| Formula | Functional | Remark | Result |
|---|---|---|---|
| NbRu(110) on titanium dioxide (101) (I41/amd) | r2SCAN+rVV10 | this method failed a lab check: work of separation | work of separation per unit area 2.34 J/m2 |
| lanthanum fluoride selenide (10-10) on calcium telluride (100) | r2SCAN+rVV10 | - | work of separation per unit area 0.424 J/m2; shortest nearest-neighbor distance across the interface 2.12 angstrom; interfacial dipole energy -0.208 eV |
| indium monoselenide (0001) (P63/mmc) on silver thioarsenite (11-20) | r2SCAN+rVV10 | - | work of separation per unit area 0.288 J/m2; shortest nearest-neighbor distance across the interface 2.71 angstrom; interfacial dipole energy -0.683 eV |
| cesium sulfide (100) on copper gallium diselenide (103) | r2SCAN+rVV10 | - | work of separation per unit area 0.482 J/m2; shortest nearest-neighbor distance across the interface 2.10 angstrom; interfacial dipole energy -2.03 eV |
| tantalum(100) on t-ZrO2(001) | r2SCAN+rVV10 | this method failed a lab check: work of separation | work of separation per unit area 2.49 J/m2 |
| Zr5Al3C(10-10) on tin monoxide (001) | r2SCAN+rVV10 | this method failed a lab check: work of separation | work of separation per unit area 1.05 J/m2 |
| tungsten carbide (10-10) on arsenic pentoxide (100) | r2SCAN+rVV10 | this method failed a lab check: work of separation | work of separation per unit area 1.58 J/m2 |
| barium magnesium fluoride (010) on Bi2Al4O9(100) | r2SCAN+rVV10 | - | work of separation per unit area 0.765 J/m2; shortest nearest-neighbor distance across the interface 2.44 angstrom; interfacial dipole energy 1.51 eV |